Relaxed structures from a DFT study of the reaction Ru(tmm)(CO)3* + O* → Ru(CO)3* + CH2C(CH2)CH2O* on Ru(10-15) precovered with 8.9 O per nm²

They can include metastable forms and reference structures, such as a clean host or a free molecule. Learned potentials proposed many of the starting structures, and made any amorphous part.

A slab (O15Ru100), relaxed in rev-vdW-DF2 with the first 50 atoms held:
115
Lattice="14.2115 0 0 -6.4626 11.9131 0 0 0 25" pbc="T T F"
Ru 7.378 0.919 6
Ru 6.086 3.301 6
Ru 4.793 5.684 6
Ru 3.501 8.067 6
Ru 2.208 10.449 6
Ru 0.273 0.148 6.134
Ru -1.02 2.53 6.134
Ru -2.312 4.913 6.134
Ru -3.605 7.296 6.134
Ru -4.897 9.678 6.134
Ru 4.793 1.058 6.803
Ru 3.501 3.441 6.803
Ru 2.208 5.824 6.803
Ru 0.916 8.206 6.803
Ru -0.377 10.589 6.803
Ru 11.899 0.287 6.937
Ru 10.607 2.67 6.937
Ru 9.314 5.053 6.937
Ru 8.022 7.435 6.937
Ru 6.729 9.818 6.937
Ru 2.208 1.198 7.607
Ru 0.916 3.581 7.607
Ru -0.377 5.963 7.607
Ru -1.669 8.346 7.607
Ru -2.962 10.729 7.607
Ru 9.314 0.427 7.741
Ru 8.022 2.81 7.741
Ru 6.729 5.192 7.741
Ru 5.437 7.575 7.741
Ru 4.144 9.957 7.741
Ru -0.377 1.338 8.411
Ru -1.669 3.72 8.411
Ru -2.962 6.103 8.411
Ru -4.254 8.485 8.411
Ru -5.547 10.868 8.411
Ru 6.729 0.567 8.544
Ru 5.437 2.949 8.544
Ru 4.144 5.332 8.544
Ru 2.852 7.714 8.544
Ru 1.559 10.097 8.544
Ru 11.25 1.477 9.214
Ru 9.957 3.86 9.214
Ru 8.665 6.242 9.214
Ru 7.372 8.625 9.214
Ru 6.08 11.008 9.214
Ru 4.144 0.706 9.348
Ru 2.852 3.089 9.348
Ru 1.559 5.471 9.348
Ru 0.267 7.854 9.348
Ru -1.026 10.237 9.348
Ru 8.681 1.64 10.013
Ru 7.376 4.02 9.974
Ru 6.099 6.376 9.995
Ru 4.821 8.768 10.006
Ru 3.506 11.153 10.005
Ru 1.573 0.834 10.142
Ru 0.248 3.215 10.1
Ru -1.046 5.612 10.134
Ru -2.322 7.961 10.119
Ru -3.64 10.387 10.112
Ru 6.081 1.758 10.815
Ru 4.783 4.133 10.821
Ru 3.463 6.505 10.822
Ru 2.171 8.893 10.823
Ru 0.88 11.275 10.828
Ru 13.159 0.982 10.905
Ru 11.871 3.348 10.924
Ru 10.603 5.756 10.913
Ru 9.332 8.145 10.949
Ru 7.983 10.502 10.898
Ru 2.22 4.285 11.647
Ru -1.663 11.444 11.637
Ru 10.576 1.113 11.724
Ru 3.447 1.874 11.662
Ru 0.929 6.684 11.65
Ru -0.325 9.075 11.662
Ru 5.406 10.646 11.732
Ru 9.316 3.484 11.752
Ru 8.044 5.907 11.819
Ru 6.736 8.322 11.759
Ru 8.078 1.22 12.448
Ru 0.839 1.962 12.364
Ru -0.463 4.348 12.428
Ru 4.117 8.482 12.444
Ru -2.966 9.174 12.368
Ru -1.746 6.782 12.546
Ru 2.859 10.809 12.456
Ru -4.411 11.559 12.467
Ru 6.745 3.586 12.619
Ru 5.345 6.046 12.564
Ru 12.488 2.156 13.075
Ru 11.27 4.507 13.14
Ru 7.3 11.723 13.111
O 8.415 4.473 13.237
O 6.952 6.954 13.2
Ru 9.959 7.083 13.23
Ru 8.739 9.266 13.24
Ru 5.488 1.532 13.333
O 1.205 3.651 13.296
O -0.025 6.078 13.306
Ru 2.996 6.222 13.339
O -1.321 8.57 13.327
O -2.702 10.941 13.266
Ru 4.323 3.851 13.425
Ru 1.732 8.649 13.379
Ru 0.416 11.052 13.371
O 3.538 2.019 13.711
O -2.727 6.099 14.22
O -5.43 11.111 14.193
O 5.952 3.174 14.447
O 4.583 5.517 14.402
O 6.12 0.31 14.658
O 2.412 7.41 14.688
O 9.237 8.112 14.67
O 1.115 9.875 14.71
